DFT results

| Formula | System | Functional | Remark | Hf-177 isotropic HFCC [MHz] | Axial hyperfine constant b of hafnium-177 with A∥ = a + 2b [MHz] |
|---|---|---|---|---|---|
| m-hafnium oxide | Al_Hf-H_i pair, charge -1, spin 1/2, about C1 symmetry, nucleus: Hf with 7 O at 2.05 to 2.36 Å and 1 H at 2.56 Å, with the most spin | PBEsol on HSE06 geometries | hardly checked against measurements for such a metal; this charge is never the stable one; the orbital term is left out, and may be large; the isotropic part lacks core polarization | 0.48 | 6.00 |